Calculated properties

1. amorphous TiO2 with 4.1 OH per nm², reaction C4H9S* + H* → BuSH at a full inhibitor layer of butanethiol (bound by BuSH + OH* → C4H9S* + H2O; 2.7 per nm²), 1.46 nm² cell: HSE06-D3(BJ)//r2SCAN+rVV10 (remark: r2SCAN+rVV10 missed its lab check on layers' densities and losses; a higher saddle may lie on the way; one patch of a glass that a learned potential made; the reference surface relaxed to a lower form) energy barrier 0.93 eV
2. amorphous HfO$_{2}$ film surface with an areal OH density of 6.7/nm², reaction Hf(NEtMe)4 → HfC12H32N4(H)* (in which the surface's O-H bond parts, with what it took from the surface in brackets; Hf(NEtMe)4 = tetrakis(ethylmethylamido)hafnium) at a full inhibitor layer of trimethoxy(propyl)silane (bound by Si(nPr)(OMe)3 + H* → SiC5H13O2* + CH4O; 2.5 per nm²), less one molecule per cell,, 1.19 nm² periodic slab model: HSE06-D3(BJ)//r2SCAN+rVV10 (remark: not checked against measurements; crowded by its periodic images; one patch of a glass that a learned potential made) barrier height measured from the adsorbed state 0.52 eV
3. (111) surface of silicon with one Cl atop every top-layer Si atom, etch step Cl2(g) → Cl (held as an anion, near the surface but with no covalent bond to it) + Cl (on its neighbour Si and the site's own Si), with the surface's Si-Si (the named bond) parted (the first reaction of Cl2 near the Si-Si back bond of (*Si)2SiCl2; once the site has reacted with 1 Cl2), in-plane supercell area: 1.15 nm2: RPBE//r2SCAN+rVV10 (remark: r2SCAN+rVV10 missed its lab check on barriers; an adsorbed atom starts beneath the surface; another bond may react more easily; includes the strain of a crowded layer) barrier height measured from the adsorbed state 1.72 eV, relative energy of the transition state, with the separated reactants as zero 1.82 eV, backward reaction barrier 1.19 eV, E$_{a}$,overall (largest rise from any state to a later one) 1.82 eV
4. clean (110) surface of Mo, reaction Cu(acac)2 → Cu(acac)* + acac* (dissociative adsorption), 1.12 nm² simulation cell: rev-vdW-DF2//r2SCAN+rVV10 (remark: r2SCAN+rVV10 missed its lab check on barriers; a higher saddle may lie on the way; a lower path may exist; crowded by its periodic images; the saddle covers only a later part of the step; the saddle may be that of another motion) E$_{a}$ (relative to the path's starting point) 0.04 eV, ΔE‡ measured from the infinitely separated reactants -5.12 eV, backward reaction barrier 0.61 eV
5. amorphous Al2O3 with 7.2 OH per nm², reaction SiMe3(OMe) → SiMe3* + OMe* (SiMe3(OMe) = methoxytrimethylsilane), 1.11 nm² cell: ωB97M-V//r2SCAN+rVV10 (remark: r2SCAN+rVV10 missed its lab check on barriers; one patch of a glass that a learned potential made; the slab has a lower form) barrier height measured from the adsorbed state 1.17 eV, transition-state level, with the zero of energy at the separated reactants -0.11 eV
6. amorphous SiO$_{2}$ film surface with an areal OH density of 4.1/nm², reaction O-H* + HfCp2Me2 → O-Hf(C5H5)Me2* + CpH (HfCp2Me2 = bis(cyclopentadienyl)dimethylhafnium), 1.45 nm² periodic slab model: optB88-vdW//r2SCAN+rVV10 (remark: r2SCAN+rVV10 missed its lab check on barriers; one patch of a glass that a learned potential made; the saddle may be that of another motion; the slab has a lower form) barrier height measured from the adsorbed state 1.61 eV, transition-state level, with the zero of energy at the separated reactants 0.18 eV
7. otherwise H-covered Si(001)-2×1, reaction B2H6(g) → BH3* + BH3(g) (dissociative adsorption) at the two atoms of one dimer (bare Ge and bare Ge), 2.36 nm² cell: ωB97M-V//r2SCAN+rVV10 with a CCSD(T) cluster correction (remark: r2SCAN+rVV10 missed its lab check on barriers; the products lie above the transition state; the saddle covers only part of the step) ΔE‡ (from the adsorbed state) 0.60 eV, ΔE‡ measured from the infinitely separated reactants 0.23 eV, overall kinetic barrier for reaction and desorption (largest cumulative climb between any state and a later one) 0.69 eV
8. clean strained Si(001)-(2×1), ε$_{∥}$ = −1.5%, reaction Pb (adatom) + Si (top layer) → Pb (top layer) + Si (adatom) (an adatom's exchange into the top layer), 2.29 nm² simulation cell: HSE06-D3(BJ)//r2SCAN+rVV10 (remark: not checked against measurements; a higher saddle may lie on the way; a structure isn't fully relaxed) energy barrier 1.49 eV, backward reaction barrier 1.08 eV
9. β-Si$_{3}$N$_{4}$(0001) surface with 6.0 NH$_{2}$ groups and 6.0 NH groups per nm², etch step (*N)2SiF2 + H2S(g) → (*N)SiF2(SH) + *NH (H2S breaking the Si-N back bond; once the site has reacted with 1 HF; the site also has a dative bond to *NH2), lateral cell size: 1.50 nm²: r2SCAN+rVV10 (remark: this method missed its lab check on barriers) barrier height ΔE‡ above the adsorbed pre-reaction complex 2.94 eV, transition-state energy minus the sum of the isolated reactant energies 2.52 eV, ΔE‡_rev 2.48 eV
10. bare TiN(100), reaction Si2Cl6 → SiCl3* + SiCl3* (dissociative adsorption; SiCl3 = trichlorosilyl), 1.16 nm² cell: r2SCAN+rVV10 (remark: this method missed its lab check on barriers) ΔE‡ (from the adsorbed state) 0.63 eV, ΔE‡ measured from the infinitely separated reactants -2.43 eV, backward reaction barrier 0.47 eV
11. H-precovered GaN(0001), reaction site excepted, reaction NH2* + H* → NH3(g) (recombinative desorption) at two neighbouring top atoms (Ga-NH2 and Ga-H), 3/4 ML H, 1.05 nm² supercell: HSE06-D3(BJ)//r2SCAN+rVV10 (remark: r2SCAN+rVV10 missed its lab check on barriers; the surface rearranged as it relaxed) energy barrier 1.69 eV, reverse reaction barrier relative to the adsorbed product state 0.52 eV, overall kinetic barrier for reaction and desorption (largest cumulative climb between any state and a later one) 2.95 eV
12. otherwise H-terminated 4H-SiC(000-1) with bilayer steps, reaction PH2* → PH* + H* (decomposition of an adsorbed fragment; the group's H moves to a surface Si atom that is two bonds from its site) at two neighbouring atoms of a step's edge (Si-PH2 and bare Si), 2.62 nm² simulation cell: ωB97M-V//r2SCAN+rVV10 (remark: r2SCAN+rVV10 missed its lab check on barriers) energy barrier 0.52 eV, backward reaction barrier 0.93 eV